Calculated properties

We ran HSE06 on NaAgZnF4 [Imma] and found that its calculated minimum direct band gap is 3.84 eV and its calculated Eg^SOC is 3.70 eV.
We ran HSE06 on CeS3 (cerium sulfide) [No. 63] and found that its calculated minimum direct band gap is 1.55 eV, its calculated Eg^SOC is 1.33 eV and its calculated lowest direct energy gap with spin–orbit effects is 1.47 eV.
We ran HSE06 on BaAg4Cu3F12 (barium silver copper fluoride) [No. 204] and found that its calculated minimum direct band gap is 3.12 eV.
When C4H7CdIN2OS2 [No. 14] is calculated with HSE06, the calculated minimum direct band gap is 4.35 eV, the calculated Eg^SOC is 4.23 eV and the calculated lowest direct energy gap with spin–orbit effects is 4.23 eV.
We ran HSE06 on C22H32Na2O16 [No. 2] and found that its calculated minimum direct band gap is 4.27 eV and its calculated Eg^SOC is 4.26 eV.
When Na2MoReO6 [P21/c] is calculated with HSE06, the calculated minimum direct band gap is 0.64 eV.
When CsCdN3O6 [No. 146] is calculated with HSE06, the calculated minimum direct band gap is 4.28 eV and the calculated Eg^SOC is 4.25 eV.
We ran r2SCAN+rVV10 on SnAs4Te7 [No. 164] and found that its calculated minimum direct band gap is 0.30 eV and its calculated Eg^SOC is 0.00 eV.
When Co3CrP4O16 [No. 6] is calculated with HSE06, the calculated minimum direct band gap is 2.43 eV.
We ran GW (G0W0 from r2SCAN) on KAl(CO3)(OH)2 [No. 63] and found that its calculated minimum direct band gap is 8.94 eV, its quasiparticle weight at the valence band maximum is 0.81 and its CBM quasiparticle weight Z is 0.88.
When AgBeCl4 [I-4] is calculated with HSE06, the calculated minimum direct band gap is 1.58 eV.
When Na6BaBr8 (sodium barium bromide) [No. 225] is calculated with HSE06, the calculated minimum direct band gap is 5.32 eV, the calculated Eg^SOC is 5.14 eV and the calculated lowest direct energy gap with spin–orbit effects is 5.14 eV.
When Co7Sb2O12 [C2] is calculated with HSE06, the calculated minimum direct band gap is 2.15 eV and the calculated Eg^SOC is 2.14 eV.
We ran GW (G0W0 from r2SCAN) on In6PtGe2O9 [No. 225] and found that its calculated minimum direct band gap is 2.93 eV, its quasiparticle weight at the valence band maximum is 0.79, its CBM quasiparticle weight Z is 0.79, its calculated Eg^SOC is 2.78 eV and its calculated lowest direct energy gap with spin–orbit effects is 2.85 eV.
When chalcopyrite SnCdP2 [No. 122] is calculated with HSE06, the calculated minimum direct band gap is 1.20 eV, the calculated Eg^SOC is 1.19 eV and the calculated lowest direct energy gap with spin–orbit effects is 1.19 eV. Experiment gives it a band gap of 1.17 eV (chalcopyrite) and a band gap of 1.17 eV (chalcopyrite, direct, lowest interband transition A).
When olivine Mn2GeS4 is calculated with HSE06, the calculated minimum direct band gap is 2.20 eV.
We ran HSE06 on CsPaTeO6 [Imma] and found that its calculated minimum direct band gap is 4.00 eV, its calculated Eg^SOC is 3.89 eV and its calculated lowest direct energy gap with spin–orbit effects is 3.89 eV.
When Cs2CaCdBi2 intermetallic [No. 115] is calculated with HSE06, the calculated minimum direct band gap is 0.86 eV, the calculated Eg^SOC is 0.24 eV and the calculated lowest direct energy gap with spin–orbit effects is 0.36 eV.
When SrIr2O6 (strontium iridium oxide) [No. 162] is calculated with HSE06, the calculated minimum direct band gap is 1.37 eV.
We ran HSE06 on KBi intermetallic [No. 14] and found that its calculated minimum direct band gap is 0.85 eV, its calculated Eg^SOC is 0.54 eV and its calculated lowest direct energy gap with spin–orbit effects is 0.58 eV.
When Li3MnCl6 [P21/c] is calculated with HSE06, the calculated minimum direct band gap is 2.20 eV.
When RbVF3 (rubidium vanadium fluoride) [No. 221] is calculated with HSE06, the calculated minimum direct band gap is 4.31 eV.
We ran r²SCAN on Mg3Mo2O8(OH)2 [P21/c] and found that its calculated minimum direct band gap is 4.52 eV.
We ran HSE06 on CuIrS2 (copper iridium sulfide) [No. 12] and found that its calculated minimum direct band gap is 1.75 eV, its calculated Eg^SOC is 1.35 eV and its calculated lowest direct energy gap with spin–orbit effects is 1.77 eV.